## rhombohedral BaTiO₃, Mg_Ti defect
DD-RSH-CAM results
remark: this charge state isn't settled
nearest-neighbor Mg-O distance (charge state +2): 1.94 Å
Δr(Mg) from the lattice site, q = +2: 0.35 Å